Simulation summary

Task: estimate the PET-MAD, on structures that it relaxed and DFT didn't result for AlB2-type hafnium diboride(10$\bar{1}$1) surface in P6/mmm (remark: on (10−11), with the saddle 0.26 eV below the gas).
Answer: dissociative adsorption barrier of gas-phase H$_2$ (MLIP, on MLIP-relaxed structures) 0.00 eV